Calculated properties

Task: estimate the PBEsol on r²SCAN geometries result for interstitial oxygen atom at an I₂-type stacking fault on (0001) in Hf in P63/mmc (remark: not checked against measurements).
Answer: segregation energy (on the lowest site in the fault, negative if bound) -0.083 eV

Q: What does DFT-PBEsol give for S diffusion along the coincidence interface of Cu(111) with C-terminated 3C-SiC(-1-1-1) (13:9 coincidence cell, rotation angle 13.9°, SiC strained by -1.4% and -1.4%) (remark: the same calculation in r2SCAN missed its lab check; an idealized interface)?
A: The energy of the substitutional S above the most stable state of S there is 0.00 eV and the energy of the pair of substitutional S and a vacancy on Cu sites above the most stable state of S there is 0.60 eV.

Q: What does r²SCAN+rVV10 give for the reaction Al-N + H2S → Al-SH + H-N of one molecule with one Al-N bond in AlN in the amorphous state (one representative bond of length 1.9 Å between the attacked Al (bound to 4 N) and the departing N (bound to 4 Al, at 112°, 116° and 121° to the bond)) (remark: this method missed its lab check on reaction energies; a learned potential made the glass; other bonds change too; the search is unsure in glasses with a metal; the molecule falls apart with no barrier; the attacked bond doesn't fully break)?
A: The free energy of reaction (each gas at 1 bar, 25 °C) is 4.34 eV, the free energy of reaction (each gas at 1 bar, 400 °C) is 5.04 eV and the free energy of reaction (each gas at 1 bar, 900 °C) is 5.93 eV.

Task: estimate the DD-r²SCAN result for the Zn-Cu pair (Zn_{Si}–Cu_{i}) in diamond cubic Si (μ_tot(q = +1) = 2 μB, μ_tot(q = 0) = 1 μB) (remark: the spin is unsure; such values missed their lab check).
Answer: effective phonon energy (charge +1, along the +1/0 configuration coordinate) 19 meV, relaxation energy (charge 0, from the geometry of charge +1) 0.09 eV, Huang Rhys factor (charge 0, from the geometry of charge +1) 4.3 and effective phonon energy (charge 0, along the +1/0 configuration coordinate) 21 meV

Q: What does ωB97M-V//ωB97X-D3(BJ) give for the gas-phase reaction SiCl3(CH2CH2CH3) + Si(OSiH3)3 → SiCl2(CH2CH2CH3) + SiCl(OSiH3)3 (second reactant: a molecular model of an E′ centre, which is a threefold Si with an unpaired electron; surface modeled: silica) (remark: not checked against measurements)?
A: The Gibbs energy of reaction at 300 °C and 1 bar is -32.1 kJ/mol and the Gibbs energy of reaction at 400 °C and 1 bar is -32.5 kJ/mol.

Task: estimate the HSE06 ΔSCF result for a Si atom (bonded to 1 O at 1.79 Å and 4 N at 1.79 to 2.00 Å; bonded to the added O; 3.2 Å into the amorphous Si3N4 from the interface) at interstitial O (charge -2; 2.6 Å into the amorphous Si3N4 from the interface) in a stack of SiO2/Si3N4 stack (remark: atoms' shifts narrowly missed their lab check; one small model of the interface; the frozen core made Si's shifts 12% too large in test molecules).
Answer: core-level Si 2p binding-energy shift (relative to the same atom without the defect) -0.96 eV

Q: What does r²SCAN with semicore states give for an In atom (bonded to 6 O at 2.08 to 2.34 Å) in amorphous In-Ga oxide (In:Ga = 3:1) (defect-free, quenched sample 6) (remark: such values missed their lab check, which had only other elements; a learned potential made the glass)?
A: The quadrupole coupling C_Q of ¹¹⁵In is 132 MHz.

Q: What does r²SCAN molecular dynamics give for the recoil ejection of GaF from the surface of rearranged form of amorphous InGaZnO4 with OH, then modified (OH replaced by F: 6.9 per nm²) (kick along the outward normal to the group GaF as a whole with ligands that it shared with its neighbours, which has 3 Ga-O, 1 Ga-F and 1 F-In bonds to the surface and whose Ga lies 1.70 Å below the highest atom, 1.16 nm² cell at 0 K, one trajectory after a recoil of 14.17 eV, the departing fragment being the kicked atoms with any ligands that hung on them, less any that have broken away) (remark: a learned potential made the glass)?
A: The magnetic moment within the departing fragment's atomic spheres (at 96.14 fs) is 0.00 μB, the magnetic moment within the departing fragment's atomic spheres (at 120.14 fs) is 0.00 μB, the magnetic moment within the departing fragment's atomic spheres (at 146.6 fs) is 0.00 μB, the magnetic moment within the departing fragment's atomic spheres (at 180.91 fs) is 0.00 μB, the magnetic moment within the departing fragment's atomic spheres (at 218.61 fs) is 0.00 μB and the magnetic moment within the departing fragment's atomic spheres (at 260.04 fs) is 0.00 μB.

Q: What does RPBE at r²SCAN's lattice give for the Si-Si pair (Si_{C}–Si_{C}) in 4H-SiC (4H polytype, charge 0, Cs symmetry, local vibrational mode: the 3rd highest of 5, in a phonon gap) (remark: its lab check passed, but had no case like this)?
A: The harmonic wavenumber is 659 cm-1.

Q: What does r²SCAN+rVV10//rev-vdW-DF2 give for CH3CH2OH adsorbed on Mo(110) precovered with 1.7 C6H6 per nm² (1.75 nm² cell) (remark: the same calculation in rev-vdW-DF2 missed its lab check on clean surfaces)?
A: The adsorption energy (negative if bound) is -0.87 eV.

Q: What does r²SCAN+rVV10 give for a shorted capacitor of polar (Pca21) Hf0.5Zr0.5O2 (111) between Rh(111) electrodes (6 cation planes thick, ordered alloy, fcc Rh strained to fit the film, abrupt single-domain model, polarization counted from cubic fluorite, with 1 O removed for each outermost cation at its top interface) (remark: not checked against measurements)?
A: The difference between the polarities in the two interfaces' mean electron barrier (polarized up minus down) is -0.25 eV, the energy difference between the polarities (polarized up minus down) is 0.35 J/m² and the voltage on the top electrode that makes both polarities equally stable (to first order) is -0.57 V.

Q: What does PBEsol ΔSCF on r²SCAN geometries give for N on O's site next to Ti on Ga's site in β-Ga2O3 in C2/m (charge 0, on the O site with 3 Ga at 1.84 to 1.94 Å and the Ga site with 6 O at 1.94 to 2.07 Å, atom: N with 1 Ti at 1.80 Å and 2 Ga at 1.85 Å, part of the defect) (remark: such values missed their lab check)?
A: The core-level N 1s binding-energy shift (relative to N on O's site at charge -1) is 0.42 eV.

Q: What does r²SCAN+rVV10//rev-vdW-DF2 give for the reaction cyclo[CH2CH2CHCHCH2CHCHCH]* → cyclo[CH2CHCHCH2CHCHCHCH]* + H* on Rh(100) (remark: not checked against measurements)?
A: The reaction energy (each species adsorbed separately) is -0.73 eV.

Q: What does DFT-r2SCAN give for c-ZnS:Ga (F-43m) with Ga_Zn on 6.25% of Zn sites, 1.6×10²¹ cm⁻³ (periodically doped with neutral impurities, r2SCAN cell parameters from before doping, excluding SOC) (remark: not checked against measurements; its carriers are neither clearly free nor bound)?
A: The shift of the valence band edge on doping (aligned at the host's cores) is -0.027 eV, the spectral weight kept by the valence band edge is 98 %, the share of the valence band edge on Ga is 0.5 % and the spin splitting of the valence band edge (minority minus majority) is 0.027 eV.

Q: What does optB88-vdW//rev-vdW-DF2 give for the reaction Ru(Me-amd)2(CO)2* → Ru(Me-amd)(CO)2* + Me-amd* on Al-terminated RuAl(100) precovered with 2.5 CH3 per nm² (1.61 nm² cell, Me-amd: N,N'-dimethylacetamidinate) (remark: the same calculation in rev-vdW-DF2 missed its lab check on clean surfaces' barriers; the barrier may be far too high, as the path may not begin at the reactant's lowest pose; any barrier to entering the layer is left out; DFT didn't follow the whole path)?
A: The energy of the transition state relative to the gas-phase reactant is -2.20 eV.

Task: estimate the r²SCAN+rVV10 result for the reaction Zr-O + NH3 → Zr-NH2 + H-O of one molecule with one Zr-O bond in Zr2Al2O7 in the amorphous state (at one 2.02 Å bond picked as typical, with the attacked Zr bonded to 7 O, and the leaving O to 1 Al and 2 Zr at angles of 106° and 121° to the bond, before the molecule comes) (remark: a learned potential made the glass).
Answer: Bader charge of the attacked Zr 2.66 e and Bader charge of the leaving O -1.38 e

Task: estimate the DFT-PBEsol result for randomly placed Zr atoms on Ru sites in Ru in P63/mmc (3.1 per 100 lattice sites).
Answer: density of states at the Fermi level 0.80 states/(eV atom)

Q: What does r²SCAN+rVV10 give for a single In adatom at a close-packed step of fcc Co(100)?
A: The energy at the step's foot relative to the terrace is -0.613 eV.

Task: estimate the dielectric-dependent range-separated hybrid r²SCAN result for W substituting for Te in free-standing monolayer 2H-MoTe2 (remark: such values missed their lab check).
Answer: transition level above valence band (0/-1) 1.24 eV, transition level below conduction band (0/-1) 0.67 eV and transition level relative to the vacuum level (0/-1) -4.16 eV

Q: What does HSE06 ΔSCF on r²SCAN+rVV10 geometries give for a surface Zn atom (bonded to 4 O, and to O of the adsorbate; 1.1 Å below the adsorbate-free surface's top heavy atom; one of 2 alike) beside the adsorbed product of the step OH* + MeOH → OMe* + H2O on hydroxyl-covered wurtzite-type ZnO(0001) bearing 5.6 bridge-bonded OH groups per square nanometer (0.92 nm⁻² coverage) (remark: the slab has an unscreened polarization field; the slab's own field lowers the top's lines by roughly 0.2 eV against the substrate's; the product may have lower forms)?
A: The core-level Zn 2p3/2 binding-energy shift (relative to the substrate's own line) is 0.51 eV.

Q: What does ωB97X-D3(BJ) give for the gas-phase formation of AlH2(CH3) and Si(CH3)4 from AlH(CH3)2 and SiH(CH3)3 via ligand exchange?
A: The activation entropy at 298 K and 1 bar (from separated reactants, singlet path) is -181.4 J/(mol K) and the zero-point contribution to the activation enthalpy (from separated reactants, singlet path) is 10.9 kJ/mol.

Task: estimate the HSE06-D3(BJ)//r²SCAN+rVV10 with a ωB97M-V cluster correction result for the etch step (*O)3Si(OSi(CH3)3) + HF(g) + HF(g) → (*O)2SiF(OSi(CH3)3) + *OH + HF(g) (HF breaking the Si-O back bond, with a second HF as the proton's relay) on amorphous SiO2 terminated by -OSi(CH₃)₃ at 2.1 nm⁻² and -OH at 2.1 nm⁻² (Si center with Si-O distances of 1.60, 1.60, 1.66 and 1.66 Å before reaction, 1.66 Å bond cleaved, 1.45 nm² simulation cell) (remark: not checked against measurements; one patch of a glass that a learned potential made; one site of one small amorphous model; the reference surface relaxed to a lower form).
Answer: co-adsorption energy of both molecules before reaction (negative if bound) -0.89 eV, reaction energy (from the separated reactants to the separated products) -0.78 eV and reaction energy (from the separated reactants to the adsorbed products, before desorption) -1.30 eV

Q: What does HSE06-D3(BJ)//r²SCAN+rVV10 give for the ligand transfer F* + AlCl(CH3)2 → Cl* + AlF(CH3)2, which hands Cl to a top Ni atom (originally bonded to 5 F) on (110) NiF2 surface (1.20 nm² surface cell) (remark: r2SCAN+rVV10 missed its lab check on barriers; no saddle was found; the ligand ends on another atom)?
A: The activation barrier (from the adsorbed state) is 1.48 eV.

Task: estimate the r²SCAN on HSE06 geometries result for the C-Ti pair (C_{O}–Ti_{In}) in bixbyite In2O3 in Ia-3 (charge +2, spin 1/2, on the In site with 6 O at a mean 2.19 Å, about C1 symmetry, nucleus: Ti with 5 O at 1.97 to 2.07 Å and 1 C at 1.99 Å, part of the defect, 1.99 Å from the atom with the most spin) (remark: not checked against measurements).
Answer: quadrupole coupling eQVzz/h of ⁴⁷Ti -35.9 MHz

Task: estimate the r²SCAN with half a core hole result for an O atom (of a hydroxyl; neighbours Ga at 1.87 Å (which has 4 O), Ga at 2.06 Å (5 O); H at 0.972 Å; 0.97 Å from the defect) at interstitial H (charge +1; as a hydroxyl; nearest metals Ga at 2.4 Å, Ga at 2.4 Å, Ga at 2.9 Å, Ga at 3.1 Å and Ga at 3.7 Å) in a-Ga-Zn-O (cation ratio Ga:Zn = 1:1) (remark: such values missed their lab check; a learned potential made the glass).
Answer: shift of the onset of the O K-edge absorption (relative to the same atom without the defect) 1.96 eV and shift of the centroid of the O K-edge absorption (relative to the same atom without the defect) 1.13 eV

Q: What does harmonic transition-state theory on optB88-vdW//rev-vdW-DF2 give for the elementary step CH3CH(CH3)O* → CH3CH(CH2)O* + H* at the Si/Ti-terminated (0001) surface of Ti5Si3 (remark: the same calculation in rev-vdW-DF2 missed its lab check on barriers; the program warned about an electronic state; further bonds break past the saddle)?
A: The log10 of the forward rate constant in s⁻¹ (200 °C) is 2.6, the log10 of the forward rate constant in s⁻¹ (300 °C) is 4.3, the log10 of the forward rate constant in s⁻¹ (400 °C) is 5.5 and the log10 of the backward rate constant in s⁻¹ (300 °C, per site at unit coverages) is -0.7.

Q: What does rev-vdW-DF2 give for an ordered monolayer of the sulfonic acid C4H10O3S (R-SO3H → RSO3* + ½ H2, R = butyl) on bare Ta(110) substrate (grafting density 3.72 molecules/nm², 2 per simulation cell) (remark: not checked against measurements)?
A: The reaction energy per molecule (from the uncoated surface and the gas, negative if favourable) is -2.75 eV, the reaction energy per area (from the uncoated surface and the gas, negative if favourable) is -10.3 eV/nm² and the work function of the uncoated surface is 4.99 eV.

Q: What does DFT-HSE06 give for the Cd-Ga pair (Cd_{Ga}–Ga_{i}) in α-GaN (charge +1, spin 1/2, about Cs symmetry, nucleus: N with 4 Ga at 1.93 to 1.99 Å, 1.93 Å from the atom with the most spin) (remark: this charge is never the stable one)?
A: The isotropic ¹⁴N hyperfine coupling a is 29.4 MHz, the axial ¹⁴N hyperfine coupling b (A∥ = a + 2b) is 4.24 MHz, the quadrupole coupling eQVzz/h of ¹⁴N is -1.46 MHz, the field-gradient asymmetry η is 0.38, the net spin on the atom (in its Voronoi cell) is 0.080 electrons and the net s spin on the atom (in its PAW sphere) is 0.010 electrons.

Q: What does r²SCAN+rVV10 give for the removal of one surface atom as H2O(g) on initially pristine α-Al2O3(1-102) with HBr adsorbed at 6.6 nm⁻² (1.22 nm² surface cell) (remark: not checked against measurements; a rebuilt layer, which a real surface needn't reach; an upper bound)?
A: The removal energy (at the easiest site found, with any ligands taken from the surface) is 2.67 eV.

Task: estimate the rev-vdW-DF2 result for AlH(CH3)2* → Al(CH3)2* + H* on Al/Cu-terminated η2-CuAl(001) (axes b < c < a) (remark: this method puts whole depositions too far uphill).
Answer: reaction energy (each species adsorbed separately) 0.24 eV

Task: estimate the transition-state theory with Eckart tunneling on ωB97M-V//ωB97X-D3(BJ) result for the gas-phase ligand exchange SiF4 + GeH4 → SiHF3 + GeH3F (remark: not checked against measurements).
Answer: log10 of the reaction probability per collision (100 °C, high-pressure limit) -29.7, log10 of the reaction probability per collision (200 °C, high-pressure limit) -24.1, log10 of the reaction probability per collision (300 °C, high-pressure limit) -20.3 and log10 of the reaction probability per collision (400 °C, high-pressure limit) -17.7

Q: What does DFT-r2SCAN give for an O atom (neighbours Ga at 1.86 Å (which has 3 O), Ga at 1.89 Å (4 O), Ga at 1.93 Å (4 O); 3.22 Å from the defect) at an O vacancy with one H 3.0 Å away (charge 0; as a hydroxyl; the missing O was bonded to 1 In and 2 Ga; the metals nearest to the vacant site are Ga at 1.4 Å, In at 1.7 Å, Ga at 1.7 Å, Ga at 3.3 Å and Ga at 3.4 Å) in amorphous In-Ga-Zn oxide (In:Ga:Zn = 1:4:1) (remark: not checked against measurements; a learned potential made the glass; it may ionize in a larger cell)?
A: The isotropic ¹⁷O hyperfine coupling is -120 MHz, the principal ¹⁷O hyperfine value (smallest in size) is -113 MHz, the principal ¹⁷O hyperfine value (middle in size) is -114 MHz and the principal ¹⁷O hyperfine value (largest in size) is -133 MHz.